Calculations on the Ge_O defect (site 1 of 3) in orthorhombic MoO3 (with 4.17% germanium) with LDA (remark: doubtful) yield a M_tot per cell of 0.000 Bohr magnetons and a largest atomic spin magnetic moment of 0.000 Bohr magnetons.